First-principles data

fluorinated monoclinic ZrO2(-111), with 18.0 F per nm², ligand transfer F* + AlCl(CH3)2 → Cl* + AlF(CH3)2, which hands Cl to a top Zr atom (originally bonded to 5 F and 3 O; already with 1 Cl in place of as many F), 1.33 nm² cell | rev-vdW-DF2//r2SCAN+rVV10 (remark: not checked against measurements; the starting surface has a lower form; the surface is metastable, as it has a lower form) | ΔE_min of the bound states found relative to the separated reactants: -1.57 eV
scandium trialuminide [Pm-3m], Ge replacing Al at the coherent twin interface with (111) twin plane, twinned by reflection, its bulk site taken as zero | PBEsol on rescaled r2SCAN geometries (VASP) (remark: not checked against measurements) | relative energy of the site adjacent to 8 Al and 4 Sc atoms at a distance of 0.0 Å from the middle of the fault: -0.078 eV | relative energy of the site adjacent to 8 Al and 4 Sc atoms at a distance of 2.3 Å from the middle of the fault: 0.030 eV
reactant complex of the gas-phase abstraction Nb((CH3)3CN)(N(CH3)2)3 + CH3 → Nb((CH3)3CN)(CH3NCH2)(N(CH3)2)2 + CH4, spin-1/2 state | PBE0-D3(BJ)//ωB97X-D3(BJ) (remark: not checked against measurements) | H − H(separated reactants) at 298 K: -9.1 kJ/mol
HfO2 (amorphous, 6.7 surface F per nm²), surface F atom (bonded to Hf; accepting an H bond from N; 1.6 Å below the adsorbate-free surface's top heavy atom) beside intact adsorbed NH3, surface coverage 0.84 nm⁻² | r2SCAN+rVV10 (remark: one small patch, and a learned potential made the glass; the surface is metastable, as it has a lower form; a bond of the surface opens) | bonded F–Hf distance: 1.96 angstrom | hydrogen-bond distance to the H of the donor N–H group: 2.03 angstrom
h-boron nitride, substitutional silicon impurity at the boron site paired with a substitutional oxygen impurity at the nitrogen site, at the measured lattice, charge -2, atom: Si with 2 N at 1.79 to 1.86 Å and 2 B at 2.09 to 2.12 Å, part of the defect | r2SCAN | net Bader charge on Si in the ground state: 1.96 e
luzonite Ga3AlAs4 [P-43m], Cr on Al's site, an ordered alloy | r2SCAN with HSE06 band edges (remark: this method missed its lab check on levels) | ZPL for capture of a valence-band hole (initial charge state -1): 0.96 eV | relaxation energy E_rel (hole capture, initial charge -1): 0.14 eV | ⟨ħω⟩ (h⁺ capture, initial q = -1): 21 meV | lower bound on the Huang–Rhys factor S for hole capture in charge state -1: 6.7 | classical barrier for nonradiative hole capture in charge state -1: 1.21 eV | PL FWHM (300 K, hole capture, initial charge -1): 0.21 eV
a-Al2SiO5, reaction Al-O + H2 → Al-H + H-O of one molecule with one Al-O bond, lowest of all such bonds tested | r2SCAN+rVV10 (remark: barely checked against measurements; a learned potential made the glass; probably about 0.2 eV too low, to judge by coupled cluster on molecules; the search is unsure in glasses with a metal) | TS energy (relative to the isolated molecule and bare glass): 0.65 eV
hexagonal lanthanum(III) oxide [P-3m1], native oxygen interstitial, overall spin moment 0 μB when the defect charge is 0, 1 μB when it is -1, metastable arrangement when it is -1 | HSE06 (remark: one charge is never the lowest (negative U); such values missed their lab check) | lattice relaxation energy in charge state 0, starting from the relaxed structure of charge state -1: 1.02 eV | SHR in charge state 0, from the geometry of charge state -1: 30 | effective phonon energy ħΩ in charge state 0, along the 0/-1 configuration coordinate: 28 meV | effective phonon energy ħΩ in charge state -1, along the 0/-1 configuration coordinate: 26 meV